Calculated properties

compound & space group & system & method & remark & result & measured \\
\hline
Co1 Cu5 Sn6 & P-3m1 & -1% uniaxial strain along [1-100] & DFT-PBEsol & - & cell volume per atom 18 A^3/atom & - \\
Hf2Ti2CN3 & Pmm2 & +3.6% shear strain between [010] and [001] & WC & - & N(E) within ~0.2 eV of E$_F$ 0.360 states/eV per atom & - \\
Co1 Ir1 Nb1 Ru1 & Pmmm & - & DFT-PBEsol & - & cell volume per atom 14 A^3/atom & - \\
rock-salt TiN & Fm-3m & - & DFT (LDA) & - & formation energy per atom -2.4 eV per atom & formation enthalpy = -80.5 kcal/mol (face-centred cubic) \\
ZrTiCo2P2 & P-4m2 & - & DFT (LDA) & - & cell volume per atom 14 A^3/atom & - \\
Mn1 Sb2 Sr1 & I-4m2 & at 8 GPa & DFT-r2SCAN & - & a-axis length 4.261 angstrom; cell length c 21.66 angstrom; density ρ 6.521 g/cm3; mean NN distance 2.913 angstrom; mean bond length between the Sr site and its 12 nearest neighbours 3.388 angstrom & - \\
Co3 Pd1 & C2/m & - & DFT-PBEsol & - & magnetic moment per atom 1.4 μB per atom & - \\
LuLaTe6 & - & sheet, -1.5% biaxial strain in its plane & DFT-PBE & doubtful & electron work function 4.8 eV & - \\
Al3 Ga1 Sr1 & Cmmm & - & DFT-PBE & - & formation energy per atom -0.3 eV per atom & - \\
Pd2PtCo3O6 & C2/m & at 10 GPa & WC & - & N(E) within ~0.4 eV of E$_F$ 0.281 states/eV per atom & - \\
OsGe & P213 & - & DFT (LDA) & without LO-TO splitting & maximum zone-center phonon frequency (no LO-TO splitting) 315 cm-1 & - \\
O1 Te3 Zn4 & P-43m & - & DFT-PBE & - & density ρ 5.636 g/cm3; mean NN distance 2.321 angstrom; a-axis length 5.794 angstrom; mean bond length between the Te site and its 4 nearest neighbours 2.667 angstrom & - \\